Calculated properties

compound & symmetry & system & functional & remark & substitution energy [eV] \\
\hline
RuCo$_{2}$CuAl$_{4}$ & #12 & Ir$_\text{Co}$ defect, 1-in-8 replacement & AM05 & doubtful: it includes the strain energy of another functional's geometry & -0.53 \\
La$_{2}$GeI$_{2}$ & #166 & As$_\text{Ge}$ defect, 1-in-7 replacement & rVV10 & doubtful & -1.65 \\
ZrNbV$_{4}$ & #216 & Ti$_\text{Zr}$ defect, 1-in-4 replacement & GGA-PBEsol & - & -0.04 \\
InBiO$_{4}$ & #13 & Zn$_\text{In}$ defect, 1-in-4 replacement & r2SCAN meta-GGA & - & 2.95 \\
ZrTiPt$_{2}$Si$_{2}$ & #115 & N$_\text{Si}$ defect (site 2 of 2), 1-in-8 replacement & r²SCAN+rVV10 & - & 4.01 \\
Ti$_{2}$Ni & #227 & Bi$_\text{Ti}$ defect (14-fold site), 1-in-16 replacement & GGA-PBEsol & - & 0.09 \\
TaWV2S8 & Pmm2 & Fe substituting for V (site 1 of 2), 1 in 4 & rVV10 & - & 1.14 \\
Rh6SnSb & Fm-3m & As substituting for Sn, 1 in 4 & r²SCAN+SOC & doubtful: it includes the strain energy of another functional's geometry & 0.25 \\